Computed values

Task: estimate the r2SCAN meta-GGA result for Y₃Rh₂Au (P4/mmm).
Answer: interband ε2 (0.5 eV) 51, interband ε2 (0.75 eV) 35, interband ε2 (1 eV) 26, interband ε2 (1.25 eV) 18, interband ε2 (1.5 eV) 13 and interband ε2 (2 eV) 8.0

Task: estimate the r2SCAN meta-GGA result for Fe₂CoInN (P4/mmm).
Answer: interband ε2 (0.5 eV) 25, interband ε2 (0.75 eV) 40, interband ε2 (1 eV) 27, interband ε2 (1.25 eV) 20, interband ε2 (1.5 eV) 20 and interband ε2 (2 eV) 16

Task: estimate the r2SCAN meta-GGA result for La3Ni3Ga (Cmcm).
Answer: interband ε2 (3 eV) 13 and interband ε2 (5 eV) 5.9

Task: estimate the r2SCAN meta-GGA result for CaMg2Zn9 (R-3m).
Answer: interband ε2 (0.5 eV) 109, interband ε2 (0.75 eV) 75, interband ε2 (1 eV) 52, interband ε2 (1.25 eV) 41, interband ε2 (1.5 eV) 36 and interband ε2 (2 eV) 39

Q: What does r2SCAN meta-GGA give for MgNiGa₆ (R3̄m)?
A: The interband ε2 (3 eV) is 17 and the interband ε2 (5 eV) is 4.2.

Task: estimate the r2SCAN meta-GGA result for Ba₄Zn₆F₁₉ (I23).
Answer: interband ε2 (3 eV) 0.05 and interband ε2 (5 eV) 0.02

Task: estimate the r2SCAN meta-GGA result for W₂Rh₉Pt (P4/mmm).
Answer: interband ε2 (0.5 eV) 107, interband ε2 (0.75 eV) 94, interband ε2 (1 eV) 78, interband ε2 (1.25 eV) 66, interband ε2 (1.5 eV) 65 and interband ε2 (2 eV) 45

Task: estimate the r2SCAN meta-GGA result for La3Ir4P4 (Immm).
Answer: interband ε2 (0.5 eV) 25, interband ε2 (0.75 eV) 18, interband ε2 (1 eV) 21, interband ε2 (1.25 eV) 19, interband ε2 (1.5 eV) 15 and interband ε2 (2 eV) 15